DFT results

Q: What does DFT (PBEsol) give for Rb6Te2SeS (space group P3)?
A: The formation energy is -0.98 eV per atom.

Q: What does r2SCAN meta-GGA give for Ba1 Ge4 Mg2 Sr1 Zn4 (space group C2/m, no. 12)?
A: The formation energy is -0.38 eV per atom.

Task: estimate the r2SCAN+rVV10 result for PbMgSe2 (space group R3m).
Answer: formation energy -0.96 eV per atom

Task: estimate the PET-OMAD-S (machine-learned potential) result for Hg5S2Se3 (space group R3m).
Answer: formation energy -0.19 eV per atom

Q: What does HSE06 hybrid DFT give for Hf2 Se8 Sn1 Zr1 (space group P3m1, no. 156) (remark: doubtful: it includes the strain energy of another functional's geometry)?
A: The formation energy is -1.25 eV per atom.

Task: estimate the PET-OMat-S (machine-learned potential) result for As3 In6 P1 Sb2 (space group P3m1, no. 156).
Answer: formation energy -0.16 eV per atom

Task: estimate the DFT-LDA result for ordered Si₀.₅Ge₀.₃₇₅Sn₀.₁₂₅ (space group P3m1, no. 156).
Answer: formation energy 0.07 eV per atom

Task: estimate the DFT-LDA result for Ni3 Ti4 W1 (space group P4/mmm, no. 123).
Answer: formation energy -0.30 eV per atom

Task: estimate the vdW-DF2 result for Ti3 V1 (space group Fm3̄m, no. 225) (remark: doubtful).
Answer: formation energy 0.10 eV per atom

Task: estimate the DFT-LDA result for ordered AlAs₀.₅Sb₀.₅ (space group R3m, no. 160).
Answer: formation energy -0.26 eV per atom

Q: What does r2SCAN meta-GGA give for Al2 Cu1 Ti1 (space group P4/mmm, no. 123)?
A: The formation energy is -0.42 eV per atom.

Task: estimate the SevenNet-0 (machine-learned potential) result for La1 Pd2 Sb2 Zr1 (space group P3̄m1, no. 164).
Answer: formation energy -0.98 eV per atom

Q: What does r2SCAN+D3(BJ) give for Cl6 Cu1 Na2 Rh1 (space group R3, no. 146)?
A: The formation energy is -1.32 eV per atom.

Task: estimate the r2SCAN meta-GGA result for Cd1 Se1 Te1 Zn1 (space group P3m1, no. 156).
Answer: formation energy -0.64 eV per atom

Task: estimate the PET-MAD-S 1.6 (machine-learned potential) result for Cs1 F6 Rb1 Se1 (space group P3m1, no. 156).
Answer: formation energy -2.42 eV per atom

Task: estimate the rVV10 result for Ge1 S4 Sc2 (space group R3̄m, no. 166).
Answer: formation energy -0.88 eV per atom

Q: What does HSE06 hybrid DFT give for Mg1 P1 Sb1 Si1 (space group I2₁2₁2₁, no. 24)?
A: The formation energy is -0.25 eV per atom.

Q: What does vdW-DF-C09 give for Al1 Mg2 Pd2 (space group Immm, no. 71) (remark: doubtful: it includes the strain energy of another functional's geometry)?
A: The formation energy is -0.61 eV per atom.

Q: What does TM give for Ag2 Ba1 Pt3 (space group P6/mmm, no. 191)?
A: The formation energy is -0.33 eV per atom.

Q: What does DFT-LDA give for Mg3 Se1 Te3 Zn1 (space group Cm, no. 8) (remark: doubtful: it includes the strain energy of another functional's geometry)?
A: The formation energy is -0.78 eV per atom.

Task: estimate the DFT (PBEsol) result for Cd2 Mg2 Se1 Te5 Zn2 (space group Pm, no. 6).
Answer: formation energy -0.57 eV per atom

Task: estimate the rev-vdW-DF2 result for La2 Pd1 Pt1 (space group Amm2, no. 38) (remark: doubtful: it includes the strain energy of another functional's geometry).
Answer: formation energy -0.98 eV per atom

Q: What does HSE06 hybrid DFT give for Mn1 Ta1 Te4 (space group P2/m, no. 10) (remark: doubtful: it includes the strain energy of another functional's geometry)?
A: The formation energy is -0.37 eV per atom.

Q: What does WC give for N2 Ta1 Ti1 (space group P321, no. 150) (remark: doubtful: it includes the strain energy of another functional's geometry)?
A: The formation energy is -1.45 eV per atom.